With PET-OMat-S (machine-learned potential), we obtain for a (10$\bar{1}$0)-oriented surface of rhombohedral ordered Zr$_{0.5}$Ti$_{0.5}$N (R$\bar{3}$m) (5.4 Å thick layer) a surface energy of 2.4 J m-2.

Calculations on the (111) surface of bcc Fe (Im-3m) (5.6 Å film) with PBEsol yield a surface energy of 3.2 J m-2. Experimentally, Fe (δ, Im-3m) has a mean surface energy of 2.22 J/m² (high temperature, near melting point).

With PET-OMAD-S (machine-learned potential), we obtain for a (1 0 0)-oriented surface of orthorhombic In$_{2}$GaNAs$_{2}$ (Imm2) (5.8 Å thick layer) a surface energy of 0.5 J m-2.

Calculations on the (111) surface of fluorite-type Al2Cu (Fm-3m) (13.2 Å film) with MACE-MPA-0 (machine-learned potential) yield a surface energy of 1.1 J m-2.

Calculations on a (0 0 1)-oriented surface of tetragonal tungsten disilicide (I4/mmm) (11.8 Å thick layer) with CHGNet 0.3.0 (machine-learned potential) yield a surface energy of 0.6 J m-2.

Calculations on the (0001) surface of Lu2S3 (R-3c) (12.0 Å film) with PBEsol yield a surface energy of 0.3 J m-2.

With PW91, we obtain for a (1 0 0)-oriented surface of tetragonal LaCuSbO (P4/nmm) (4.1 Å thick layer) a surface energy of 0.7 J m-2.

Calculations on a (11$\bar{2}$0)-oriented surface of rhombohedral KO$_{3}$Br (R3m) (8.9 Å thick layer) with SevenNet-0+D3(BJ) (machine-learned potential) yield a surface energy of 0.3 J m-2.

With PBEsol, we obtain for the (110) surface of ThCoGa4 (Cmcm) (11.9 Å film) a surface energy of 1.5 J m-2.

With revPBE, we obtain for a (1 0 0)-oriented surface of t-hafnium oxide (5.3 Å thick layer) (remark: doubtful: it includes the strain energy of another functional's geometry) a surface energy of 1.5 J m-2.

Calculations on a (1 0 0)-oriented surface of tetragonal Cu$_{2}$As (P4/nmm) (9.6 Å thick layer) with PBE yield a surface energy of 0.7 J m-2.

With PET-MAD-S 1.6 (machine-learned potential), we obtain for a (1 0 0)-oriented surface of orthorhombic AgCuAu$_{2}$Sn$_{2}$ (Immm) (8.1 Å thick layer) a surface energy of 0.8 J m-2.

Calculations on a (0 1 0)-oriented surface of orthorhombic Pd$_{5}$PtGe$_{3}$ (Amm2) (11.5 Å thick layer) with PBEsol yield a surface energy of 1.5 J m-2.

With PBE, we obtain for a (11$\bar{2}$0)-oriented surface of trigonal SrMg$_{2}$Bi$_{2}$ (P$\bar{3}$m1) (7.3 Å thick layer) a surface energy of 0.5 J m-2.

Calculations on a (0 0 1)-oriented surface of orthorhombic titanium dioxide (Pnma) (18.1 Å thick layer) with WC (remark: doubtful: it includes the strain energy of another functional's geometry) yield a surface energy of 0.9 J m-2. In experiments on TiO2 (rutile, P42/mnm), the mean surface energy is 2.2 J/m² (anhydrous surface).

With MACE-MPA-0 (machine-learned potential), we obtain for a (1 1 0)-oriented surface of tetragonal ordered Rb$_{0.5}$K$_{0.5}$Cl (P4/mmm) (12.5 Å thick layer) a surface energy of 0.1 J m-2.